DFT results

formula & system & functional & restoring force on HCl at 37.3 fs [eV/Å] & restoring force on HCl at 83.8 fs [eV/Å] & restoring force on HCl at 157.3 fs [eV/Å] \\
\hline
α-quartz SiO2(0001) with 9.7 geminal silanols per nm², then modified (added HCl: 0.7 per nm²) & recoil ejection of HCl from the surface, kick along the outward normal to the group HCl as a whole, which has no covalent bonds to the surface and whose Cl is outermost, 1.44 nm² cell at 0 K, one trajectory after a recoil of 0.4004 eV & r2SCAN molecular dynamics & 0.31 & 0.25 & 0.07 \\